PBEsol run on CsLiMgS₂ (I4̄m2) finished: elastic modulus C13 = 15.67 GPa, elastic modulus C33 = 41.32 GPa, elastic modulus C44 = 13.33 GPa, νH = 0.236, longitudinal acoustic velocity (polycrystalline average) = 4.059 km/s, vt (polycrystal) = 2.386 km/s
PBEsol run on Li₄RaSb₂ (R3̄m) finished: elastic modulus C13 = 9.72 GPa, elastic modulus C33 = 68.78 GPa, elastic modulus C44 = 17.08 GPa, νH = 0.196, longitudinal acoustic velocity (polycrystalline average) = 3.577 km/s, vt (polycrystal) = 2.200 km/s